With LDA, we obtain for A15 SnTa$_{3}$ (biaxial ε$_{∥}$ = +2.4%, (001) plane) a DOS near E$_{F}$ (about ±0.2 eV) of 1.067 states/eV per atom.
Calculations on hexagonal NbHfN$_{2}$ (space group P$\bar{6}$m2, #187) (at 15 GPa) with PBEsol yield a DOS near E$_{F}$ (about ±0.2 eV) of 0.316 states/eV per atom and an average v$_{F}$ of 4.950 10⁵ m/s.
Calculations on orthorhombic Li$_{7}$InO$_{4}$ (space group Pmmm, #47) with PBEsol yield an average volume per atom of 11.1 Å³ per atom.
Calculations on TiIrSi4 (space group Amm2) with PBEsol yield an average volume per atom of 13.6 Å³ per atom.
With r2SCAN+rVV10, we obtain for Mo4S7Se (space group Cm) a calculated direct band gap of 1.543 eV.
With PBE, we obtain for YSc6GaN8 (space group Pmm2) a calculated energy gap of 0.21 eV.
Calculations on rhombohedral ZrAl$_{2}$PbO$_{6}$ (space group R32, #155) with PBE yield an orientationally averaged effective hole mass (harmonic average) of 1.252 m₀.
Calculations on monoclinic Cu$_{7}$AgO$_{4}$ (space group P2/m, #10) (biaxial ε$_{∥}$ = +1.5%, (010) plane) with PBEsol yield an average volume per atom of 13.2 Å³ per atom.
With LDA, we obtain for rhombohedral ordered GaTe$_{0.5}$S$_{0.5}$ (space group R$\bar{3}$m, #166) a K$_{0}$ of 67 GPa.
Calculations on rhombohedral MgSiN$_{2}$ (space group R3m, #160) (under biaxial strain of +3% in the (0001) plane, other dimensions fixed) with PBE yield a total energy per atom referenced to zero strain of 22.51 meV/atom and a direction-averaged in-plane stress σ$_{ip}$ (positive for tension) of 10.30 GPa.
Calculations on a sheet of W$_{3}$S$_{5}$Se (ε = +2.25% along the shortest lattice translation, zero transverse strain) with r2SCAN yield an average nearest-neighbor distance of 2.420 Å, a thickness between the outermost atoms of 3.272 Å, a minimum first-shell coordination distance d$_{min}$ of S of 2.400 Å and a longest S bond length in the first coordination shell of 2.429 Å.
Calculations on cubic Ag$_{2}$Se (space group Fm$\bar{3}$m, #225) (biaxial ε$_{∥}$ = +2.4%, (001) plane) with PBE yield a density of 7.290 g/cm3, an average nearest-neighbor distance of 2.796 Å, a minimum first-shell coordination distance d$_{min}$ of Ag of 2.796 Å, a longest Ag bond length in the first coordination shell of 2.796 Å and a (001) out-of-plane strain of -4.175 %. When unstrained Ag2Se (P212121) is measured, the density is 8 g/cm³.
With LAK, we obtain for tetragonal AgInTe$_{2}$ (space group P$\bar{4}$2$_{1}$m, #113) (remark: doubtful) a DOS near E$_{F}$ (about ±0.2 eV) of 0.117 states/eV per atom.
Calculations on příbramite (CuSbSe2) (space group Pnma) with PBE yield a lattice parameter a of 6.465 Å, a lattice constant b of 4.046 Å, a unit-cell parameter c of 15.03 Å, a density of 5.800 g/cm3, an average nearest-neighbor distance of 2.478 Å and a minimum first-shell coordination distance d$_{min}$ of Cu of 2.416 Å.
With WC, we obtain for rhombohedral ordered Sc$_{0.8}$In$_{0.2}$N (space group R$\bar{3}$m, #166) (under biaxial strain of +2% in the (0001) plane, other dimensions fixed) an electron effective mass of 0.38 m₀.
Calculations on MnFePd3Co3 (space group P2/m) with PBEsol yield an average volume per atom of 12.5 Å³ per atom.
With r2SCAN, we obtain for bixbyite In2O3 (space group Ia-3) (-2% biaxial strain in the (001) plane) (remark: doubtful) an orientationally averaged effective hole mass (harmonic average) of 3.175 m₀.
Calculations on orthorhombic AgCrSi (space group Pnma, #62) with PBE yield a lattice parameter a of 6.245 Å, a lattice constant b of 3.888 Å and a unit-cell parameter c of 7.647 Å.
With PBE, we obtain for MgYAuPb (space group F-43m) (+1% biaxial strain in the (001) plane) an average volume per atom of 23.7 Å³ per atom.
Calculations on AgLi2Sb (space group Fm-3m) with PBEsol (remark: without LO-TO splitting) yield a highest Γ-point phonon frequency of 331 1/cm.
With PBEsol, we obtain for cubic Ru$_{3}$Ag (space group Pm$\bar{3}$m, #221) a density of 12.10 g/cm3, an average nearest-neighbor distance of 2.712 Å, a lattice parameter a of 3.835 Å and an average distance from the Ag site to its 12 nearest neighbors of 2.712 Å.
With PBEsol, we obtain for rhombohedral PtTe (space group R$\bar{3}$m, #166) (under biaxial strain of +2% in the (0001) plane, other dimensions fixed) a DOS near E$_{F}$ (about ±0.2 eV) of 0.493 states/eV per atom and an average v$_{F}$ of 7.709 10⁵ m/s.
With PBEsol, we obtain for rutile TiO2 (space group P42/mnm) a density of 4.274 g/cm3, an average nearest-neighbor distance of 1.943 Å, a lattice parameter a of 4.594 Å, a unit-cell parameter c of 2.940 Å and an average distance from the Ti site to its 6 nearest neighbors of 1.955 Å. As measured, it has a density of 4.25 g/cm³ (rutile, synthetic) and a = 4.59 Å (tP6).
Calculations on rhombohedral ordered Ta$_{0.5}$Nb$_{0.5}$MnRu$_{2}$ (space group R$\bar{3}$m, #166) with MACE-MPA-0 (machine-learned potential) yield a lowest zone-centre optic mode frequency (negative when imaginary) of 103.3 1/cm.